Simulation summary

| Formula | Case | Method | Remark | Result |
|---|---|---|---|---|
| the gas-phase reaction Ir(EtCp)(cod) → Ir(EtCp) + cod | cod: 1,5-cyclooctadiene | a collision-limit estimate on ωB97M(2)//PBE0-D3(BJ) with Lindemann falloff | not checked against measurements; the products need a change of spin | log k upper limit (base 10, k in s⁻¹) at 300 °C and 100 Pa N2 -26.3 |
| CH3NH2 on Al-terminated θ-CuAl2(001) | - | r²SCAN+rVV10//rev-vdW-DF2 | the same calculation in rev-vdW-DF2 missed its lab check | adsorption energy, with more negative values meaning stronger binding -1.23 eV; ΔE_form with CH4, NH3 and H2 gases as the energy reference -0.08 eV |